Calculated properties

compound & symmetry & case & method & remark & isotropic ¹⁸³W hyperfine coupling a [MHz] \\
\hline
ordered Hf$_{0.5}$Zr$_{0.5}$O$_{2}$ & #7 & W-vacancy pair (WHf–VO), polar orthorhombic phase, Hf and Zr in alternate (001) planes, charge +1, spin 1/2, on the O site with 2 Hf and 2 Zr at a mean 2.19 Å, about C1 symmetry, nucleus: W with 6 O at 1.94 to 2.16 Å, part of the defect and with the most spin & PBEsol on HSE06 geometries & transition-metal guests' couplings missed their lab check; much of the isotropic part may be the PAW potential's error; the PAW potential made test molecules' isotropic parts too large; the orbital term is left out, and may be large; the isotropic part lacks core polarization & -90.7 \\
monoclinic hafnia & - & Si-W pair (SiHf–WHf), charge +1, spin 1/2, about C1 symmetry, nucleus: W with 7 O at 1.91 to 2.22 Å, part of the defect and with the most spin & DD-PBE0 on HSE06 geometries & transition-metal guests' couplings missed their lab check; much of the isotropic part may be the PAW potential's error; the PAW potential made test molecules' isotropic parts too large; the orbital term is left out, and may be large; the isotropic part lacks core polarization & -194 \\